| Compound | System | Theory | Remark | Result |
|---|---|---|---|---|
| unsupported (010) thin film of polar orthorhombic HfO2 (space group Pmn21) with a thickness of 2 metal-atom layers | 3.4 x 5.1 x 3.8 Å reference cell for hkl, uncovered surfaces | r2SCAN+rVV10 | the same calculation in HSE06 missed its lab check; the k-mesh can miss a band edge | ionization energy from the bulk VBM averaged over both surfaces 7.81 eV |
| hydroxylated α-cristobalite SiO2(101) (single silanols, 4.9 OH/nm²) | N atom (in C7H13HfN2; bonded to 2 C and Hf; accepting an H bond from O) of the adsorbed product of the step O-Hf(C5H5)(NMe2)2* + NH3 → O-Hf(C5H5)(NH2)(NMe2)* + HNMe2 (earlier: HfCp(NMe2)3 binds at O-H and loses NMe2 as HNMe2), adsorbed at a surface density of 0.61 × 10¹⁴ per cm² | HSE06 ΔSCF on r2SCAN+rVV10 geometries | not checked against measurements; the product may have lower forms | binding-energy shift of the N 1s photoelectron line from that of N with 2 C and one Hf as bonded neighbours in the gaseous HfCp(NMe2)3 precursor 0.62 eV |
| amorphous InGaZnO4 generated with a cooling rate of 270 K/ps | Ga atom (bonded to 5 O; to 4 O without the defect; 3.81 Å from the defect) at an O vacancy holding two H (charge +2; as one H on metal and a hydroxyl; the missing O was bonded to 1 In, 1 Ga and 2 Zn; nearest metals Ga at 1.8 Å, Zn at 2.1 Å, In at 2.3 Å, Zn at 2.5 Å and Zn at 3.3 Å) | r²SCAN | such values missed their lab check; a learned potential made the glass | ⁷¹Ga C_Q -11.6 MHz; asymmetry parameter η of the electric field gradient tensor 0.27 |
| Si(100)-(2×1) with H-Si-Si-H surface dimers (one H per dimer atom) | GeCl4 adsorbed, 1.18 nm² supercell | ωB97M-V//r2SCAN+rVV10 | not checked against measurements | molecular ΔE_ads (negative for binding) -0.44 eV |